Computed values

The reaction [C4H10O3P]* + Ru(tmm)(CO)3 → [C4H10O3P]Ru(tmm)(CO)2* + CO (Ru(tmm)(CO)3 = tricarbonyl(trimethylenemethane)ruthenium) at a full inhibitor layer of butylphosphonic acid (bound by BuPO3H2 → PC4H10O3* + ½ H2; 5.4 per nm²), less one molecule per cell, on bare copper(111) (1.48 nm² surface unit cell, gas-phase pressure of 10 Pa) was studied in transition-state theory on r²SCAN+rVV10 (remark: not checked against measurements; from a constrained structure, not a true saddle; the products lie above the transition state; the reference layer relaxed to a lower form; the top may be a constrained point on the way into the layer; with estimated vibrations), where its log10 of the site-normalised net rate (s⁻¹) at 150 °C, parallel reactions not considered equals -35.5, its log10 of the site-normalised net rate (s⁻¹) at 250 °C, parallel reactions not considered equals -28.6 and its log10 of the site-normalised net rate (s⁻¹) at 350 °C, parallel reactions not considered equals -24.0. Within r²SCAN, an O atom (bonded to 2 In and 1 Ga; 2.76 Å from the defect) at interstitial H (charge -1; as H on metal; nearest metals In at 1.9 Å, In at 2.0 Å, In at 2.8 Å, In at 3.1 Å and In at 3.4 Å) in amorphous In-Ga-Zn-O (In:Ga:Zn = 2:2:1) (remark: such values missed their lab check; a learned potential made the glass; usually not the lowest form at this charge) is found to have a nuclear quadrupole coupling constant C_Q of ¹⁷O of 5.29 MHz and an asymmetry parameter of the nuclear quadrupole interaction of 0.67. An ordered monolayer of the thiol C18H38S (R-SH → RS* + H*, R = octadecyl, H* on a surface anion) on bare rutile SnO2(110) (areal density 2.33 nm⁻², 1-molecule supercell) was studied in rev-vdW-DF2 (remark: sensitive to the slab's thickness), where its N_gauche in the tails equals 0 per cell, its average number of bonds to the surface equals 1 per molecule and its adsorbate–substrate bond distance r(S–Sn) equals 2.51 Å. Within ωB97M-V//r²SCAN+rVV10, the reaction Si2H6(g) + H* → Si2H5* + H2(g) (exchange with a surface group; the molecule's Si atom gives one of its own H atoms to the leaving group, and takes the surface's) at a surface Ge atom next to Si on H/Si(001)-(2×1) (2.36 nm² supercell) (remark: not checked against measurements) is found to have an energy barrier measured from the adsorbed state of 2.34 eV, a ΔETS with reactants at infinite separation as reference of 1.85 eV, a ΔE‡_rev (adsorbed products) of 2.37 eV and an Ea,overall incl. desorption (largest energy increase from any state to a later one) of 2.34 eV. An H atom (neighbours Ga at 1.62 Å (which has 3 O), Ga at 1.84 Å (3 O); nearest O at 2.83 and 2.90 Å) at an O vacancy holding one H (charge 0; as H on metal; the missing O was bonded to 2 Ga and 1 Zn; nearest metals Ga at 1.8 Å, Ga at 1.9 Å, Zn at 2.6 Å, Ga at 3.5 Å and Zn at 3.6 Å) in amorphous In-Ga-Zn oxide (In:Ga:Zn = 1:3:2) was studied in HSE06 on r²SCAN geometries (remark: a learned potential made the glass; this form is never the stable one in HSE06), where its s-orbital spin population in the atom's PAW sphere equals 0.002 electrons. P substituting for O (P_O) in monoclinic HfO₂ (at the 4e position, surrounded by 3 hafnium and 1 oxygen atoms averaging 2.19 Å away) was studied in HSE (remark: an unsure finite-size correction; the host's gap may be too narrow; not checked against measurements), where its transition level ε(+5/+3) measured from the VBM equals 2.50 eV and its transition level ε(+5/+3) measured down from the CBM equals 3.19 eV. Within ωB97M-V//r²SCAN+rVV10, the reaction O-H* + RuCpEt(CO)2 → O-Ru(C5H5)(CO)2* + C2H6 (RuCpEt(CO)2 = dicarbonyl(cyclopentadienyl)(ethyl)ruthenium) on β-Si₃N₄(0001) with mixed OH/NH termination (6.0 and 6.0 groups per nm², respectively) (surface cell area 1.50 nm²) (remark: not checked against measurements; the slab has a lower form) is found to have a reaction energy from the separated reactants to the adsorbed products of -1.19 eV, a ΔE, separated reactants → separated products of -0.88 eV and a by-product desorption energy of 0.31 eV. Within PBE0-D3(BJ)//ωB97X-D3(BJ), dissociative ionization of gaseous WF(NH₂) to WF⁺ + NH₂ + 2e⁻ by electron impact (remark: not checked against measurements; a ground state's spin is unsure) is found to have a thermochemical threshold Eth(0 K) of 12.26 eV. Within optB88-vdW//r²SCAN+rVV10, the reaction HfCp(NMe2)3 → C11H22HfN3* + H* (by C-H scission; HfCp(NMe2)3 = (cyclopentadienyl)tris(dimethylamido)hafnium) on bare W(110) (1.13 nm² cell) (remark: r2SCAN+rVV10 missed its lab check on barriers; crowded by its periodic images) is found to have a ΔE‡ relative to the separated reactants of -2.52 eV. Within GGA-PBEsol, a 3-atom Ru cluster on the bare RuAl(110) surface (not reacted with the substrate) (remark: the same calculation in r2SCAN+rVV10 missed its lab check) is found to have an energy of the heaped or upright form less the flat-lying form of 1.69 eV. The (0001) I2 intrinsic stacking fault in Re (P6₃/mmc) (εxx = εyy = −2%, with x and y in the plane) was studied in PBEsol on r²SCAN geometries (remark: not checked against measurements), where its fault energy per unit area equals 226 mJ/m². Within ωB97X-D3(BJ), an intermediate of the gas-phase ligand exchange In(CH3)3 + AlI3 → In(CH3)2I + Al(CH3)I2 (singlet, with both the old and the new bonds, off the path) is found to have an entropy change from the isolated reactants at 298 K and 1 bar of -185.5 J/(mol K) and a sum of Hirshfeld charges on the atoms of the first reactant of 0.18 e. Within LAK on r²SCAN geometries, an O atom (bonded to 1 In and 3 Zn; 2.62 Å from the defect) at an O vacancy (charge 0; the missing O was bonded to 2 In and 2 Zn; nearest metals Zn at 1.7 Å, In at 1.8 Å, In at 2.5 Å, Zn at 2.6 Å and Zn at 3.5 Å) in amorphous In-Ga-Zn-O (In:Ga:Zn = 1:1:2) (remark: such values missed their lab check; a learned potential made the glass) is found to have a nuclear quadrupole coupling constant C_Q of ¹⁷O of -1.72 MHz. Within ωB97M-V//ωB97X-D3(BJ), the gas-phase dissociative ionization e⁻ + GaHMeCl → GaHCl⁺ + CH3 + 2 e⁻ (remark: not checked against measurements) is found to have a thermochemical threshold Eth(0 K) of 10.70 eV. Within HSE06 on r²SCAN geometries, an O atom (bonded to 2 In, 1 Ga and 1 Zn; 3.07 Å from the defect) at interstitial H (charge +1; as a hydroxyl; nearest metals In at 2.5 Å, Ga at 2.6 Å, Ga at 2.7 Å, Zn at 2.7 Å and In at 3.0 Å) in am-InGaZnO₄ (remark: such values missed their lab check; a learned potential made the glass; the sign means little, as η is near 1) is found to have a nuclear quadrupole coupling constant C_Q of ¹⁷O of 2.00 MHz. Al(CH₃)₃F* + IrF₅* -> Al(CH₃)₂F* + Ir(CH₃)F₅* on Al/Ir-terminated IrAl (110) was studied in r²SCAN+rVV10//rev-vdW-DF2 (remark: the same calculation in rev-vdW-DF2 missed its lab check; probably too high; only an estimate, as no saddle converged), where its transition-state energy relative to the separately adsorbed reactants equals 1.64 eV.